First-principles data

[DFT (r2SCAN)] Bi4Ti (space group C2/c): shortest interatomic distance = 2.918 Å